DFT results

At the rVV10 level, PtSn3S6Se2 (space group P3m1) shows a volume of 23.5 Å³/atom.
According to PBEsol, CsOsF6 (space group R-3m) has a volume of 18.8 Å³/atom.
At the r²SCAN level, Cu2Co3W (space group P4/mmm) (remark: doubtful: it relaxed to a cell whose proportions differ from the given one's by over 8%) shows a volume of 12.1 Å³/atom.
According to WC, MnIrPtAl (space group F-43m) has a volume of 14.0 Å³/atom.
According to r²SCAN, Co2W (space group Fd-3m) (remark: without LO-TO splitting) has a top optical phonon of 371 cm-1.
According to MACE-MPA-0 (machine-learned potential), NbRh4Al5 (space group P4/mmm) has a volume of 14.1 Å³/atom.
According to PBEsol, Y4GeO8 (space group C2/m) has an elastic Debye temperature of 451.7 K.
According to vdW-DF2, AlMgBF8 (space group Cm) has a mean electron mass of 0.61 m_e.